First-principles data

HSE06@PBE run on bismuth chloride, nanosheet finished: electron affinity = 4.08 eV
DFT-PBEsol run on Ga5AlP6(0 1 0) slab (space group Cm), 17.3 Å film finished: electron affinity = 4.43 eV
LAK run on Hg2SiO4 (space group Fddd), nanosheet, 2 layers finished: electron affinity = 3.97 eV
DFT (LDA) run on alpha-tin monoxide, nanosheet, 2 layers finished: electron affinity = 3.63 eV [experiment: SnO (P4/nmm): electron affinity 3.8 eV (printed film about 4 nm thick, UPS)]